DFT results

an extra K atom in amorphous Ru72B28, relaxed from the largest voids, mean over sites / DFT-r2SCAN (remark: not checked against measurements; a learned potential made the glass; other atoms move most in some hops) / solution energy at the easiest hop's saddle (against bulk K): 6.98 eV
interstitial Sn in amorphous Ni60Nb40, largest-void insertion with ionic relaxation, mean of the per-site values / PBEsol on r²SCAN geometries (remark: not checked against measurements; a learned potential made the glass; other atoms move most in some hops) / solution energy at the easiest hop's saddle (against bulk Sn): 1.95 eV